{"formula": "platinum molybdenum oxide Pt2MoO7", "sg": "P-1", "xc": "HSE06", "calculated lowest direct bandgap [eV]": 1.72}
{"formula": "Fe2B3", "sg": "Cmcm", "case": "temperature: 300", "xc": "Boltzmann equation in r2SCAN", "remark": "without scattering by electrons or spins; metallic, and in good metals electrons carry most of the heat; the lattice part leaves out scattering by electrons, so may be too high", "average κL at 300 K (BTE, r2SCAN) [W m⁻¹ K⁻¹]": 13.38, "worst-direction phonon thermal conductivity kph at 300 K (Boltzmann transport, r2SCAN) [W m⁻¹ K⁻¹]": 9.22, "ratio of largest to smallest principal lattice thermal conductivity at 300 K from the phonon Boltzmann equation at the r²SCAN level": 1.99}
{"formula": "Ba2GeO6Th", "sg": "Fm-3m", "xc": "r²SCAN", "mean atomic volume [Å³/atom]": 15}
{"formula": "Sc-W compound ScW2", "sg": "Fd-3m", "xc": "r²SCAN", "formation energy [eV/atom]": 0.1}
{"formula": "α-quartz-type iron(III) phosphate", "xc": "r2SCAN+U", "V_avg (vs. Li, lower cutoff 1.5 V) [V]": 2.70, "lithium storage capacity with a lower cutoff voltage of 1.5 V [mAh/g]": 533, "volume expansion on discharge to 1.5 V vs. Li metal [%]": 7, "proportion of total capacity available from complete Fe reduction [%]": 100}
{"formula": "iron trifluoride (FeF3)", "sg": "Cmcm", "xc": "r2SCAN+U", "maximum local moment m_max [μB]": 3.87, "magnetization [T]": 0.00, "min(E_non-FM) − EFM [meV per magnetic atom]": -88, "measured": "FeF3 (R-3c): saturation magnetisation = 0.004 T (300 K, weak ferromagnetic moment); FeF3 (pyrochlore, Fd-3m): ordered moment = 3.32 μB (for Fe, neutron diffraction)"}
{"formula": "scandium chromium iron carbide Sc2CrFeC4", "sg": "P-6m2", "case": "double counting: fixed, bands: r2scan, kelvin: 600", "xc": "r2SCAN+DMFT at 600 K with a fixed double counting, paramagnetic", "gap in the paramagnetic DMFT spectral function [eV]": 0.0, "largest screened local moment along one axis from paramagnetic DMFT [μB]": 0.68, "largest equal-time local moment ⟨m_z²⟩^(1/2) from dynamical mean-field theory (DMFT) [μB]": 1.96}
{"formula": "BMn5Si2", "sg": "I4/mcm", "xc": "r²SCAN", "formation energy [eV/atom]": -0.3}
{"formula": "Nb-Fe compound NbFe2", "sg": "Fd-3m", "case": "(211) facet", "xc": "r2SCAN+rVV10", "WF [eV]": 4.2}
{"formula": "lithium manganese silicide LiMn2Si", "sg": "Fm-3m", "xc": "r²SCAN", "maximum local moment m_max [μB]": 3.39, "magnetization [T]": 0.00, "magnitude of the spin polarisation P at the Fermi energy [%]": 0.00, "min(E_non-FM) − EFM [meV per magnetic atom]": -100}
{"formula": "Fe4H2K2Mn7O22", "sg": "P1", "xc": "r2SCAN+U", "mean atomic volume [Å³/atom]": 10}
{"formula": "CO4Ta", "sg": "R-3", "xc": "r²SCAN", "mean atomic volume [Å³/atom]": 15}
{"formula": "Pt2MnAl", "sg": "I4/mmm", "xc": "r²SCAN", "remark": "the magnetic order is undecided", "maximum local moment m_max [μB]": 4.02, "magnetization [T]": 0.00, "magnitude of the spin polarisation P at the Fermi energy [%]": 0.00, "min(E_non-FM) − EFM [meV per magnetic atom]": -2}
{"formula": "FMoNaNiO5", "sg": "P-1", "case": "nonmagnetic calculation", "xc": "r2SCAN+U", "mean atomic volume [Å³/atom]": 13}
{"formula": "ZnMo4O8", "sg": "C2", "xc": "r2SCAN+U", "calculated VBM–CBM gap [eV]": 1.4}
{"formula": "Pt-Cu-Al compound Pt2CuAl", "sg": "I4/mmm", "xc": "r²SCAN", "shear modulus G [GPa]": 81.3, "Young's modulus E [GPa]": 217}